Compound  Symmetry  System  Method  Closest silver–oxygen distance, charge state -3 [angstrom]  Ag displacement from the ideal lattice site, charge state -3 [angstrom]
HZO  P-1  Ag incorporated on the Hf sublattice, ordered phase of the alloy  hybrid DFT (HSE06)  2.26  0.11